Simulation summary

all-amorphous Al2O3-on-InGaZn4O7 stack, O atom (bonded to 1 Ga at 1.88 Å, 2 Zn at 1.99 to 2.13 Å and 1 Al at 2.04 Å; 2.9 Å from the defect's centre; 2.1 Å into the amorphous InGaZn4O7 from the interface) at N on O's site with added H (charge 0; 1.7 Å into the amorphous InGaZn4O7 from the interface) in a stack by HSE06 ΔSCF (remark: atoms' shifts narrowly missed their lab check; one small model of the interface; a lower structure may be missing) -> core-level O 1s binding-energy shift (relative to the same atom without the defect) -0.16 eV
amorphous HfO2 on amorphous InGaZn4O7, O atom (bonded to 3 Zn at 1.91 to 2.07 Å and 1 Ga at 1.94 Å; 2.8 Å into the amorphous InGaZn4O7 from the interface) in a stack by r2SCAN ΔSCF on HSE06 geometries (remark: atoms' shifts narrowly missed their lab check; one small model of the interface) -> core-level O 1s binding-energy shift (relative to the mean line inside the amorphous InGaZn4O7) -0.17 eV